* a-HfO2 (6.7 OH/nm²), HfCl4 adsorbed on a full inhibitor layer of benzoic acid (bound by PhCOOH + OH* → C7H5O2* + H2O; 5.0 per nm²), less one molecule per cell,, 1.19 nm² cell: optB88-vdW//r2SCAN+rVV10 (remark: not checked against measurements; one patch of a glass that a learned potential made) molecular adsorption energy (negative if bound) -0.68 eV
* W(110) surface covered by half a monolayer of oxygen on triply coordinated sites in a (2×1) pattern, reaction RuO4 → RuO3* + O*, 1.13 nm² cell: r2SCAN+rVV10 (remark: other bonds change too) Bader charge of the reacting Ru atom at the transition state 1.38 e, Bader charge of the reacting O atom at the transition state -1.13 e